Compound & System & Method & Remark & Core-level O 1s binding energy (from the vacuum level of the adsorbate-free surface, calibrated to one measured line) [eV] & Core-level O 1s binding-energy shift (relative to the substrate's own line) [eV] & Final-state (screening) part of the O 1s shift (relative to the substrate's own line) [eV] \\
\hline
amorphous HfO2 with 6.7 F per nm² & surface O atom (bonded to 2 Hf, and to O of the adsorbate; 2.3 Å below the adsorbate-free surface's top heavy atom) beside adsorbed atomic O, coverage 0.84 per nm² & r²SCAN ΔSCF on r²SCAN+rVV10 geometries & its lab check passed, but had no case like this; one small patch, and a learned potential made the glass; the surface is metastable, as it has a lower form; a bond of the surface opens; less sure, as electrons probably drifted into a level that the hole pulls down & 538.06 & 2.43 & 0.35 \\